Simulation summary

Compound  Symmetry  Case  Functional  Remark  Work function [eV]
Nb₂WSi₂  P4/mbm, No. 127  (100) slab, 9.8 Å film  BEEF-vdW  -  4.6
Ti₅Ru₃  -  thin (110)-oriented layer, about 9 Å thick  r2SCAN  -  4.4
CaZn₃Ge₂  C2/m, No. 12  (110) slab, 7.8 Å film  PBEsol  -  3.3
SrCeN2  R-3m  (10-10) surface, 10.4 Å film  r²SCAN+D3(BJ)  -  2.9
Zr₅Mo  P4/mmm, No. 123  (101) slab, 9.5 Å film  r2SCAN  -  3.3
MoPtPdNi  P4mm, No. 99  (110) slab, 3.8 Å film  PBEsol  -  5.0
LaNi₃Zn₂  Cmcm, No. 63  (110) slab, 6.1 Å film  vdW-DF3-opt2  -  3.7
BaNiO₂  -  thin (100)-oriented layer, about 14 Å thick, with S for the outermost O  r2SCAN  -  4.0
SrCaAg₂  P4/mmm, No. 123  (110) slab, 10.6 Å film  HLE17  -  2.8
VP₄  C2/m, No. 12  (001) slab, 19.5 Å film  PBEsol  -  5.2
VB₂  -  thin (101̄1)-oriented layer, about 8 Å thick, with Ta for the outermost V  PBEsol  -  4.4
Ba₃Pd₂Ga₂  Immm, No. 71  (010) slab, 9.8 Å film  r2SCAN  -  2.5
FeCo₂B  -  thin (010)-oriented layer, about 10 Å thick, with Pd for the outermost Co  PBEsol  -  4.6
CoAgAl₂  I4̄m2, No. 119  (100) slab, 7.3 Å film  PBEsol  -  4.3
CuAl₆  I4/mmm, No. 139  (001) slab, 13.4 Å film  r2SCAN  doubtful  4.4
Co2Ni2GeSi3  Fmm2  (110) surface, 11.0 Å film  HSE06  doubtful  4.7